Computed values

Q: What does HSE06 hybrid DFT give for a pair made of an As dopant on a Si site and an As dopant on a Si site in α-quartz SiO2 (space group P3221, trigonal) (charge +1, spin 1/2, about C1 symmetry, nucleus: O with 2 As at 1.68 to 2.00 Å, 2.0 Å from the atom with the most spin) (remark: this charge is never the stable one)?
A: The p-projected spin magnetization within the atom's PAW sphere is 0.211 electrons.

Q: What does rev-vdW-DF2//r²SCAN+rVV10 give for the reaction HfCp(NMe2)3 → Hf(C5H5)(NMe2)2* + NMe2* (HfCp(NMe2)3 = (cyclopentadienyl)tris(dimethylamido)hafnium) at a full inhibitor layer of butanoic acid (bound by nPrCOOH → C4H7O2* + ½ H2; 6.3 per nm²) on bare Ru(0001) (1.57 nm² cell) (remark: not checked against measurements; a surface atom is drawn up, over an unknown barrier; an inhibitor lifts off the surface, over an unknown barrier; from a constrained structure, not a true saddle; includes a rearrangement of the surface; its electronic state is in doubt; the inhibitors move aside, over an unknown barrier)?
A: The transition-state energy relative to the separated reactants is 5.71 eV, the surface reaction barrier starting from the adsorbed state is 6.24 eV and the shift of the transition-state energy by the inhibitor, inhibited less uninhibited surface, each at its best site is 7.48 eV.

Q: What does DFT-LDA give for rutile TiO2 with 2 Gd for Ti and 1 O vacancy in 8 formula units (lowest arrangement found, stress-free, space group C2, the ideal rutile cell's axes a ≤ b) (remark: not checked against measurements; undoped rutile TiO2 comes out much too soft; includes local shifts around the defects)?
A: The average polar displacement of Ti along a is 0.081 Å, the mean Ti polar displacement along the b axis is 0.081 Å, the average polar shift of Ti in the c direction is 0.000 Å and the formal-charge ionic polarization is 9.2 μC/cm2.

Task: estimate the r2SCAN meta-GGA result for an O atom (bonded to 1 In, 1 Ga and 1 Zn; to 2 In, 1 Ga and 1 Zn without the defect; 2.34 Å from the defect) at an O vacancy (charge +2; the missing O was bonded to 1 In, 1 Ga and 2 Zn; nearest metals Zn at 2.2 Å, Zn at 2.4 Å, In at 2.4 Å, Ga at 3.0 Å and In at 3.6 Å) in amorphous InGaZnO4 (remark: such values missed their lab check; a learned potential made the glass; includes a lasting rearrangement of the glass).
Answer: C_Q (e²qQ/h) of ¹⁷O 6.04 MHz and electric-field-gradient (EFG) asymmetry η 0.55

Task: estimate the r²SCAN+rVV10 result for HfCp2Me2 adsorbed on β-Si3N4(0001) with 6.0 F and 6.0 NH per nm² (coverage 0.67 per nm², intact) (remark: at best metastable, as a reacted form is lower in r2SCAN+rVV10).
Answer: surface distortion energy 0.01 eV, deformation energy of the adsorbate 0.02 eV, interaction energy of the deformed adsorbate and surface -0.63 eV and ΔEc,nl on adsorption (nonlocal dispersion term) -0.46 eV

Task: estimate the ωB97X-D3(BJ) result for the gas-phase protolysis Rh(acac)3 + CH3OH → Rh(CH3O)(acac)2 + Hacac (Hacac: acetylacetone (enol), acac: acetylacetonate).
Answer: entropy change from separated reactants to the transition state on the singlet potential energy surface at 298 K and 1 bar -152.9 J/(mol K) and change in zero-point energy on going from the free reactants to the singlet transition state -6.6 kJ mol⁻¹

Task: estimate the HSE06 hybrid DFT result for Ge on Al's site in alpha-Al2O3 (space group R-3c).
Answer: nearest-neighbor Ge-O distance (charge state +1) 1.84 Å, germanium displacement from the lattice site in the +1 charge state 0.01 Å, nearest-neighbor Ge-O distance (charge state -1) 2.06 Å, germanium displacement from the lattice site in the -1 charge state 0.27 Å, nearest-neighbor Ge-O distance (charge state -3) 2.05 Å and germanium displacement from the lattice site in the -3 charge state 0.72 Å

Task: estimate the rev-vdW-DF2 result for the reaction C2H5* → CH3* + CH2* on Co/Si-terminated CoSi(100).
Answer: stretched C–C distance of the dissociating bond in the transition state 2.02 Å, magnitude of the imaginary frequency at the transition state in the rigid-slab approximation 522 1/cm, net adsorbate charge at the transition state from Bader analysis -0.74 e and ΔZPE‡ (forward) -0.05 eV

Q: What does DFT-LDA give for polar orthorhombic (Pca21) Hf0.5Zr0.5O2 with Ce on 6.25% of the cation sites (+1% biaxially strained (001) film, disorder represented by a single Hf15Zr15Ce2O64 SQS, concerted polarization flip via Pbcm as the oxygens pass between cations from one side of their plane to the other) (remark: not checked against measurements)?
A: The energy barrier for polarization reversal is 146.2 meV per formula unit, the E_reversed − E_initial (dopants fixed in place) is 0.0 meV per formula unit and the Ps along c (ΔP/2) is 69.0 μC/cm2.

Task: estimate the r2SCAN meta-GGA result for a free-standing 0.46 nm thick (111) film of Mo3Si (space group Pm-3n, cubic) (7 atomic planes, both outermost planes Si, [1-21] transport at 300 K) (remark: not checked against measurements).
Answer: Sharvin conductance per unit width with EF shifted by -0.2 eV 1.08 G₀/nm, Sharvin conductance per unit width with EF shifted by -0.1 eV 1.69 G₀/nm, Sharvin conductance per unit width with EF shifted by +0.1 eV 2.47 G₀/nm and Sharvin conductance per unit width with EF shifted by +0.2 eV 1.96 G₀/nm

Task: estimate the r2SCAN meta-GGA result for the noncentrosymmetric orthorhombic Pca2₁ polymorph of HfO2 (single-domain (001) epitaxial film at -1% in-plane biaxial strain, 1 ∥ long axis, 3 ∥ polarization defined relative to the fluorite phase) (remark: not checked against measurements).
Answer: C11 438 GPa, C22 427 GPa, C33 428 GPa, C23 144 GPa, C13 129 GPa and C12 177 GPa

Task: estimate the rev-vdW-DF2 result for an ordered monolayer of the phosphonic acid C6H7O3P (R-PO(OH)2 → RPO3* + H2, R = phenyl) on unmodified TiN (100) surface (3.2 molecules per square nanometre, with 2 in the computational cell) (remark: this kind of calculation missed its lab check).
Answer: coating thickness t (highest atom of the surface before coating to highest atom of the monolayer, H ignored) 7.0 Å